First-principles data

## KLa$_7$Pt$_2$Rh$_2$Te$_6$ (#164)
r2SCAN+rVV10 results
G-modulus: 20 GPa
modulus of elasticity in tension: 54 GPa

## CoNi$_3$Pt$_2$ (#12)
r2SCAN results
G-modulus: 98 GPa
modulus of elasticity in tension: 256 GPa